Computed values

[DFT (LDA)] Al5Ag in P2/m, No. 10, Ti_Al center (next to 1 Ag and 11 Al), on 1 of 30 sublattice sites: electronic density of states near the Fermi level (within about 0.4 eV) = 0.399 states/eV per atom
[DFT (PBE)] (110) zinc-blende CdS surface, t_film = 6.2 Å (remark: doubtful: it includes the strain energy of another functional's geometry): surface energy = 0.39 J/m²
[PBE+D3(BJ)] Re3S4Cl in P-1, No. 2 (remark: doubtful): electron band mass = 1.15 m_e
[DFT (PBE)] CuNi in C2/m, No. 12: V/N = 11.4 A^3/atom
[DFT (PBEsol)] TiSi in Cmmm, (010) surface, 10.3 Å film: calculated bandgap = 0.00 eV [lab value: bulk TiSi (Pnma): band gap = 0 eV (metallic, no gap)]
[MACE-MPA-0 (machine-learned potential)] InGaAl2Sb4 in Cm: V/N = 31.3 A^3/atom
[DFT (LDA)] Ca3GeO in Imma, No. 74, neutral V_Ca center (11-fold site), 30-atom simulation cell, with respect to the elemental phases (remark: doubtful: it includes the strain energy of another functional's geometry): ΔEf = 2.38 eV
[DFT (r2SCAN)] TiHfSi4 in F222, No. 22: electronic density of states near the Fermi level (within about 0.2 eV) = 0.314 states/eV per atom
[DFT (LDA)] Zn2MgS3 in Cc, No. 9: V/N = 19.7 A^3/atom
[PBE+D3] berndtite (SnS2) in P-3m1, No. 164, sheet, N = 2 layers: calculated smallest direct gap = 1.727 eV [lab value: bulk SnS2 (CdI2 type, P-3m1): smallest direct gap = 2.88 eV (single crystal, forbidden direct transitions, optical absorption)]
[DFT (PBEsol)] (11-20) hexagonal WN surface in P-6m2, No. 187, t_film = 4.3 Å: average nearest-neighbour interatomic distance = 2.095 angstrom, z_max − z_min of the slab's atomic positions = 2.685 angstrom, minimum atomic pair distance r_min = 2.071 angstrom
[DFT (PBEsol)] (001) TiN surface, t_film = 19.1 Å (remark: doubtful: it includes the strain energy of another functional's geometry): surface energy = 1.55 J/m²